First-principles data

Formula; Space group; Theory; R2SCAN gap without the coupling [eV]
BiGaIr2S6; P21/m; r²SCAN; 0.97
Rb2SrSnO4; I-4; r²SCAN; 3.09
TlTa(PO4)2; C2/m; r²SCAN; 3.72
BaAg2HfSe4; I222; r²SCAN; 1.04
LiNbI6; C2/m; r²SCAN; 0.61
half-Heusler TiIrAs; F-43m; r²SCAN; 1.13
Cs2ZrBr2F4; I4/mmm; r²SCAN; 4.86
Cs4Li2BiSb; P-6m2; r²SCAN; 0.88
CaSn2F6; P-1; r²SCAN; 3.71
Li4ThSe4; C2/m; r²SCAN; 2.53
CsBH4; P42/nmc; r²SCAN; 6.10
Zr2Pt2InSb; I-42d; r²SCAN; 1.09